{"formula": "(0001)-oriented β-Si3N4 surface functionalized with chlorine at 6.0 atoms/nm² and NH at 6.0 groups/nm²", "case": "RuO4 adsorbed, A = 1.50 nm² per cell", "xc": "r2SCAN+rVV10", "remark": "not checked against measurements", "non-dissociative adsorption energy (negative if bound) [eV]": -0.28}
{"formula": "bare Ru(0001) surface", "case": "tris(acetylacetonato)ruthenium adsorbed on a full inhibitor layer of (dimethylamino)trimethylsilane (bound by SiMe3(NMe2) → SiC5H14N* + ½ H2; 1.9 per nm²), A = 1.57 nm² per cell", "xc": "optB88-vdW//r2SCAN+rVV10", "remark": "not checked against measurements", "non-dissociative adsorption energy (negative if bound) [eV]": -1.21}
{"formula": "hydroxylated monoclinic HfO2(-111), with 2.3 terminal OH and 2.3 bridging OH per nm²", "case": "tricarbonyl(trimethylenemethane)ruthenium adsorbed on a full inhibitor layer of (dimethylamino)trimethylsilane (bound by SiMe3(NMe2) + H* → SiC3H9* + C2H7N; 3.1 per nm²), 1.31 nm² cell", "xc": "rev-vdW-DF2//r2SCAN+rVV10", "remark": "not checked against measurements", "non-dissociative adsorption energy (negative if bound) [eV]": -0.36}
{"formula": "bare Cu(111) surface", "case": "(1-ethyl-1,4-cyclohexadiene)(ethylbenzene)ruthenium adsorbed on a full inhibitor layer of acetylacetone (enol) (bound by Hacac → C5H7O2* + ½ H2; 2.7 per nm²), A = 1.48 nm² per cell", "xc": "rev-vdW-DF2//r2SCAN+rVV10", "remark": "not checked against measurements", "non-dissociative adsorption energy (negative if bound) [eV]": -0.65}
{"formula": "bare W(110)", "case": "H2O adsorbed on a full inhibitor layer of butanoic acid (bound by nPrCOOH → C4H7O* + O* + ½ H2; 4.0 per nm²), 1.48 nm² cell", "xc": "RPBE//r2SCAN+rVV10", "remark": "r2SCAN+rVV10 missed its lab check on layers' densities and losses", "non-dissociative adsorption energy (negative if bound) [eV]": 0.29}
{"formula": "Si0.5Ge0.5(100)-(2×1), with one Cl on each dimer atom", "case": "SiH3Cl adsorbed, 1.22 nm² cell", "xc": "rev-vdW-DF2//r2SCAN+rVV10", "remark": "not checked against measurements; one random arrangement of the alloy", "non-dissociative adsorption energy (negative if bound) [eV]": -0.19}
{"formula": "bare (100) face of TiN", "case": "Mo(CO)6 adsorbed on a full inhibitor layer of 3-hexyne (bound by hexyne → C6H9* + ½ H2; 2.8 per nm²), A = 1.78 nm² per cell", "xc": "rev-vdW-DF2//r2SCAN+rVV10", "remark": "not checked against measurements; its electronic state is in doubt", "non-dissociative adsorption energy (negative if bound) [eV]": -0.34}
{"formula": "amorphous SiO2 with 4.1 OH per nm²", "case": "TiBr4 adsorbed on a full inhibitor layer of (dimethylamino)trimethylsilane (bound by SiMe3(NMe2) + H* → SiC3H9* + C2H7N; 2.8 per nm²), 1.45 nm² cell", "xc": "r2SCAN+rVV10", "remark": "not checked against measurements; one patch of a glass that a learned potential made; the slab has a lower form", "non-dissociative adsorption energy (negative if bound) [eV]": -0.47}